surface dissociation step CH₃CH₂CHC* + * → CH₃CHCHC* + H* on Ni/Si-terminated NiSi(111); rev-vdW-DF2 (remark: this method missed its lab check); activation energy from the adsorbed reactant 1.21 eV
the reaction OCCHCO* → CHCO* + CO* on Ru(10-11); optB88-vdW//rev-vdW-DF2 (remark: the same calculation in rev-vdW-DF2 missed its lab check); activation energy from the adsorbed reactant 0.92 eV
interstitial F in amorphous In2O3, at a site where it rests at charge -1 as a fluoride ion, with F bonded to In at 2.17 Å, In at 2.26 Å, In at 2.55 Å, Fermi level at the conduction band minimum, against ½F2; DD-PBE0 (remark: a learned potential made the glass; not checked against measurements; one site in one model); E^f (q = -1) -3.04 eV
reaction Co(tmeda)Cl2* → CoCl2* + tmeda* on Co(0001), tmeda: tetramethylethylenediamine; optB88-vdW//rev-vdW-DF2 (remark: the same calculation in rev-vdW-DF2 missed its lab check; a lower path, on which other bonds change too, may exist; the barrier may be far too high, as the path may not begin at the reactant's lowest pose; it probably has a faster way to split; only an estimate, as no saddle converged); saddle-point energy with respect to the gaseous reactant -1.21 eV